| formula | case | functional | remark | result |
|---|---|---|---|---|
| the transition state for diffusion of F into the Al-terminated θ-CuAl2(001) surface | 1.4 F atoms/nm², between its most stable site up to 2.15 Å deep and that 2.15 to 5 Å deep | rev-vdW-DF2 | - | F z-coordinate relative to the top atoms of the clean slab (positive towards vacuum) -3.03 Å; F–Al nearest-neighbour distance 1.91 Å; atoms-in-molecules (AIM) charge of fluorine -1.08 e |
| transition state for F penetration into the Al-terminated NiAl(100) surface | 10.6 atoms of F per nm² adsorbed (7 per cell), weakest-bound atom between its most favourable site at most 2.15 Å below the surface and its most favourable site 2.15–4.3 Å below, the others remaining on the surface | rev-vdW-DF2 | run without spin, though it may be magnetic | F z-coordinate relative to the top atoms of the clean slab (positive towards vacuum) -3.62 Å; F–Al nearest-neighbour distance 1.82 Å; F–Ni nearest-neighbour distance 2.04 Å; d(F–F) to the nearest other atom of the adlayer 5.60 Å; atoms-in-molecules (AIM) charge of fluorine -0.98 e |